Calculated properties

r²SCAN gives trigonal Co2Li7O7 in No. 162 a formation energy from the elements of -1.79 eV per atom. Experiment gives LiB3O5 (Pna21) a density of 2.474 g/cm³ (single crystal). GGA-PBE gives monoclinic LiB3O5 in No. 4 a mass per unit volume of 2.95 g/cm3, an energy relative to competing phases of 95 meV atom⁻¹ and a cohesion energy of 6.32 eV per atom. r²SCAN gives Ca2Ga3Al in P3m1 a net spin moment of 0.00 μ_B/atom. r²SCAN gives hexagonal Be3FeHf2 in No. 194 a net spin moment of 0.00 μ_B/atom.